Simulation summary

Hf3Mo2Pd (Cmmm), (010) surface, 20.6 Å film / LDA / mean density of states in a window of roughly ±0.2 eV centred on EF: 1.024 states/eV per atom
YbAl2Si2 (P-3m1), (11-20) surface, 16.5 Å film / r²SCAN (remark: doubtful) / mean density of states in a window of roughly ±0.2 eV centred on EF: 1.686 states/eV per atom
tetragonal Ni₂Ru₂Mo (110) (I4mm), 3.7 Å film / v2-sregTM / mean density of states in a window of roughly ±0.2 eV centred on EF: 1.434 states/eV per atom
rhombohedral WVNb₂C₃ (112̄0) (R3m), 7.7 Å film / optB88-vdW / mean density of states in a window of roughly ±0.2 eV centred on EF: 0.538 states/eV per atom
monoclinic Al₂V₅ (001) (C2/m), 13.2 Å film / HSE06 / mean density of states in a window of roughly ±0.2 eV centred on EF: 0.652 states/eV per atom
orthorhombic Nb₃B₄ (Immm) / GGA-PBEsol / mean density of states in a window of roughly ±0.2 eV centred on EF: 0.288 states/eV per atom
monoclinic Hf₂YCa₃As₆ (010) (C2/m), 5.9 Å film / GGA-PBEsol / mean density of states in a window of roughly ±0.2 eV centred on EF: 0.584 states/eV per atom
orthorhombic Ni₂TiHf₂ (001) (Immm), 8.4 Å film / vdW-DF3-opt2 / mean density of states in a window of roughly ±0.2 eV centred on EF: 1.396 states/eV per atom
GaZr₄Si, film with its surfaces parallel to the (101) planes, about 8 Å thick (on the ordered crystal's own axes) / HSE06 / mean density of states in a window of roughly ±0.2 eV centred on EF: 0.663 states/eV per atom
VRu2Ga (Fm-3m), (110) surface, 8.4 Å film / r2SCAN+SOC / mean density of states in a window of roughly ±0.2 eV centred on EF: 0.609 states/eV per atom
Pd7In (I4/mmm), (100) surface, 5.9 Å film / r²SCAN / mean density of states in a window of roughly ±0.2 eV centred on EF: 1.317 states/eV per atom
ScCa₂O₃, film with its surfaces parallel to the (001) planes, about 10 Å thick ({110} on the underlying cubic axes) / r²SCAN / mean density of states in a window of roughly ±0.2 eV centred on EF: 0.274 states/eV per atom
PtSi, film with its surfaces parallel to the (101) planes, about 8 Å thick, with Pd for the outermost Pt / BEEF-vdW / mean density of states in a window of roughly ±0.2 eV centred on EF: 0.449 states/eV per atom
tetragonal AlFe₂Si (110) (P4/mmm), 11.8 Å film / r²SCAN / mean density of states in a window of roughly ±0.2 eV centred on EF: 0.451 states/eV per atom / DOS spin polarization near EF: -27.72 % / largest single-site spin moment (m_max): 2.280 Bohr magnetons
tetragonal NiPt₄Co (110) (P4/mmm), 7.7 Å film / HSE06 / mean density of states in a window of roughly ±0.2 eV centred on EF: 0.338 states/eV per atom / DOS spin polarization near EF: 1.30 % / largest single-site spin moment (m_max): 2.540 Bohr magnetons
Ta5Mo4Co, (110) film, about 9 Å thick, with Pt for the outermost Co / GGA-PBEsol / mean density of states in a window of roughly ±0.2 eV centred on EF: 0.745 states/eV per atom